We ran HSE06 on the (110) facet of CaLa5 (space group P4/mmm) (10.3 Å film) and found that its work function is 2.73 eV.

We ran mTASK on a sheet of TiSnPtS6 (space group R3) (2 layers) (remark: doubtful: the cells may differ in a second way, such as a distortion that only some of them made, so their differences needn't come from the stated change) and found that its ionisation energy is 6.81 eV.